DFT results

HSE run on adjacent Hf-on-W and O-on-Se substitution pair in suspended monolayer 2H-WSe₂ (remark: such sites, shapes and spins missed their lab check) finished: nearest-neighbor O–W distance in charge state 0 = 2.03 angstrom, Bader partial charge on the O atom, cell charge 0 = -1.22 e, net spin magnetic moment (q = -1) = 1 Bohr magnetons, nearest-neighbor Hf–O distance in charge state -1 = 2.07 angstrom, Bader partial charge on the Hf atom, cell charge -1 = 1.98 e, nearest-neighbor O–W distance in charge state -1 = 2.05 angstrom